Calculated properties

orthorhombic GaMg₂MnN₄ [Pmn2₁], neutral nitrogen vacancy defect (site 2 of 3), 32-atom cell by PBEsol → total spin moment per cell 9 Bohr magnetons, maximum site-projected spin moment 2.064 Bohr magnetons
Sc5GaN6 [Pmmm], neutral Sc vacancy (site 1 of 3), 48-atom cell by r2SCAN+D3(BJ)-ATM (remark: doubtful: the moment doesn't fit the electron count, so bands are partly filled on this k-mesh) → total spin moment per cell 0.564 Bohr magnetons, maximum site-projected spin moment 0.147 Bohr magnetons
rhombohedral LaO₆Y₃ [R3], neutral lanthanum vacancy defect, 70-atom cell by LDA → total spin moment per cell 3 Bohr magnetons, maximum site-projected spin moment 0.623 Bohr magnetons
RbTlI2 [R3m], Pb substituting for Tl, 1 in 7 by PBEsol (remark: doubtful: the moment doesn't fit the electron count, so bands are partly filled on this k-mesh) → total spin moment per cell 0.750 Bohr magnetons, maximum site-projected spin moment 0.281 Bohr magnetons
CaCu5-type Pt₅Sr, substitutional cobalt impurity at the platinum site (6-fold site), 1 in 30 by r2SCAN (remark: doubtful) → total spin moment per cell 2.069 Bohr magnetons
rhombohedral CdKN₃O₆ [R3], substitutional magnesium impurity at the potassium site, 1 in 4 by vdW-DF2 → total spin moment per cell 0.998 Bohr magnetons, maximum site-projected spin moment 0.146 Bohr magnetons
triclinic F₃O₄PSn₃ [P1], substitutional nitrogen impurity at the oxygen site (1-fold site), 1 in 12 by r2SCAN+rVV10 → total spin moment per cell 1 Bohr magnetons, maximum site-projected spin moment 0.155 Bohr magnetons
monoclinic CaGe₂O₇Ti [C2], substitutional fluorine impurity at the oxygen site (site 2 of 4), 1 in 21 by r2SCAN+D3(BJ)-ATM → total spin moment per cell 1 Bohr magnetons, maximum site-projected spin moment 0.443 Bohr magnetons
hexagonal AgLa₃Se₇Si [P6₃], substitutional antimony impurity at the selenium site (site 1 of 3), 1 in 28 by PBEsol → total spin moment per cell 1 Bohr magnetons, maximum site-projected spin moment 0.204 Bohr magnetons
cubic HNa₃Te [Pm3̄m], neutral hydrogen vacancy defect, 40-atom cell by LDA (remark: doubtful) → total spin moment per cell 0.000 Bohr magnetons, maximum site-projected spin moment 0.000 Bohr magnetons
orthorhombic perovskite lanthanum gallium oxide, substitutional phosphorus impurity at the oxygen site (site 2 of 2), 1 in 24 by r2SCAN → total spin moment per cell 1 Bohr magnetons, maximum site-projected spin moment 0.393 Bohr magnetons
monoclinic CsP₂S₇V [C2], neutral sulfur vacancy defect (site 2 of 4), 33-atom cell by r2SCAN+D3(BJ) → total spin moment per cell 6 Bohr magnetons, maximum site-projected spin moment 1.807 Bohr magnetons
sphalerite-type cadmium(II) telluride, substitutional silicon impurity at the tellurium site, 6.25% Si by PBEsol (remark: doubtful) → total spin moment per cell 0.218 Bohr magnetons, maximum site-projected spin moment 0.025 Bohr magnetons
monoclinic ordered In₀.₇₅Ga₀.₁₂₅Al₀.₁₂₅N [Cm], neutral indium vacancy defect (site 6 of 6), 32-atom cell by B3PW91 → total spin moment per cell 3 Bohr magnetons, maximum site-projected spin moment 0.563 Bohr magnetons
Al6PAsSb4 [P1], neutral P interstitial, 48-atom cell by LAK → total spin moment per cell 1 Bohr magnetons, maximum site-projected spin moment 0.305 Bohr magnetons
trigonal CrHf₂N₃ [P3̄m1], substitutional cobalt impurity at the chromium site, 1 in 8 by r2SCAN (remark: doubtful) → total spin moment per cell 17.28 Bohr magnetons